{"formula": "polar orthorhombic (Pca21) Hf0.5Zr0.5O2 with Be on 3.12% of the cation sites and compensating vacancies on 1.56% of the O sites", "case": "(111) film at -2% biaxial strain, one quasi-random Zr16Hf15BeO63 cell, uniform polarization reversal with the polar and spacer layers swapping roles", "xc": "r²SCAN", "remark": "not checked against measurements", "polarisation switching barrier [meV per formula unit]": 33.7, "energy of the switched state relative to the initial state, with the dopant sites unchanged [meV per formula unit]": 11.7, "Ps = ΔP/2 along the c axis [μC/cm2]": 49.5}
{"formula": "strontium-doped Hf0.5Zr0.5O2 in the polar Pca2_1 phase, Sr on 3.12% of cation sites with compensating V_O on 1.56% of O sites", "case": "ε = -2% (biaxial), (111) film, Zr16Hf15SrO63 SQS supercell, uniform P reversal along the tetragonal-mediated path", "xc": "r²SCAN", "remark": "not checked against measurements; the tetragonal structure is distorted", "polarisation switching barrier [meV per formula unit]": 52.1, "energy of the switched state relative to the initial state, with the dopant sites unchanged [meV per formula unit]": 39.9, "Ps = ΔP/2 along the c axis [μC/cm2]": 50.5}
{"formula": "neodymium-doped HfO2 in the polar Pca2_1 phase, Nd on 6.25% of cation sites with compensating V_O on 1.56% of O sites", "case": "ε = -2% (biaxial), (111) film, Hf30Nd2O63 SQS supercell, uniform P reversal along the tetragonal-mediated path", "xc": "LDA", "remark": "not checked against measurements", "polarisation switching barrier [meV per formula unit]": 59.8, "energy of the switched state relative to the initial state, with the dopant sites unchanged [meV per formula unit]": 38.6, "Ps = ΔP/2 along the c axis [μC/cm2]": 51.9}
{"formula": "AlN (wurtzite), Zn content 16.7% and Hf content 16.7% of cation sites", "case": "uniform switching path through layered-hexagonal, (0001) film, ε_biax = 0%, one quasirandom Al32Zn8Hf8N48 cell", "xc": "r2SCAN+rVV10", "remark": "not checked against measurements", "polarisation switching barrier [meV per formula unit]": 316.9, "energy of the switched state relative to the initial state, with the dopant sites unchanged [meV per formula unit]": -8.1, "Ps = ΔP/2 along the c axis [μC/cm2]": 120.5}
{"formula": "ZrO2:(Sr,Ta) in the polar Pca2₁ phase, on 3.12% and 6.25% of cation sites respectively", "case": "zero external stress, single Zr29Ta2SrO64 SQS cell, concerted ferroelectric switching via tetragonal geometry", "xc": "GGA-PBEsol", "remark": "not checked against measurements", "polarisation switching barrier [meV per formula unit]": 40.0, "energy of the switched state relative to the initial state, with the dopant sites unchanged [meV per formula unit]": -4.6, "Ps = ΔP/2 along the c axis [μC/cm2]": 54.2}
{"formula": "wurtzite GaN with Zn on 16.7% of the cation sites and Hf on 16.7% of the cation sites", "case": "(0001) film at -2% biaxial strain, one quasi-random Ga32Zn8Hf8N48 cell, uniform polarization reversal through the layered hexagonal structure", "xc": "r2SCAN+rVV10", "remark": "not checked against measurements", "polarisation switching barrier [meV per formula unit]": 474.9, "energy of the switched state relative to the initial state, with the dopant sites unchanged [meV per formula unit]": -3.8, "Ps = ΔP/2 along the c axis [μC/cm2]": 132.8}
{"formula": "polar orthorhombic (Pca21) HfO2 with Tm on 12.5% of the cation sites and compensating vacancies on 3.12% of the O sites", "case": "stress-free, one quasi-random Hf28Tm4O62 cell, uniform polarization reversal through the tetragonal structure", "xc": "LDA", "remark": "not checked against measurements", "polarisation switching barrier [meV per formula unit]": 31.7, "energy of the switched state relative to the initial state, with the dopant sites unchanged [meV per formula unit]": 29.6, "Ps = ΔP/2 along the c axis [μC/cm2]": 39.6}
{"formula": "HfO2 (polar orthorhombic, Pca2_1) co-doped with Y on 12.5% and Ti on 6.25% of cation sites, with charge-compensating vacancies on 3.12% of the O sublattice", "case": "unstressed, one Hf26Y4Ti2O62 SQS, uniform polarization inversion, SA-type oxygen displacement across the cation planes, Pbcm structure on the path", "xc": "HSE06 on r2SCAN+rVV10 geometries", "remark": "not checked against measurements; the polar phase is strongly distorted", "polarisation switching barrier [meV per formula unit]": 166.4}
{"formula": "wurtzite ZnO with 8.33% Ca on the cation sublattice", "case": "(0001) film, 0% biaxial strain, one Zn44Ca4O48 SQS, lowest-barrier unconstrained switching path found, 48 f.u.", "xc": "r2SCAN+rVV10", "remark": "not checked against measurements", "polarisation switching barrier [meV per formula unit]": 59.1}
{"formula": "barium-doped Hf0.5Zr0.5O2 in the polar Pca2_1 phase, Ba on 3.12% of cation sites with compensating V_O on 1.56% of O sites", "case": "ε = +2% (biaxial), (001) film, Zr16Hf15BaO63 SQS supercell, uniform P reversal along the tetragonal-mediated path", "xc": "r2SCAN+rVV10", "remark": "not checked against measurements; the tetragonal structure is no minimum here, so the path may pass by others", "polarisation switching barrier [meV per formula unit]": 51.4, "energy of the switched state relative to the initial state, with the dopant sites unchanged [meV per formula unit]": 40.8, "Ps = ΔP/2 along the c axis [μC/cm2]": 40.2}
{"formula": "polar orthorhombic (Pca21) ZrO2 with Si on 3.12% of the cation sites and Sn on 3.12% of the cation sites", "case": "stress-free, one quasi-random Zr30SiSnO64 cell, uniform polarization reversal with the polar and spacer layers swapping roles", "xc": "r2SCAN+rVV10", "remark": "not checked against measurements", "polarisation switching barrier [meV per formula unit]": 10.6, "energy of the switched state relative to the initial state, with the dopant sites unchanged [meV per formula unit]": -3.2, "Ps = ΔP/2 along the c axis [μC/cm2]": 39.6}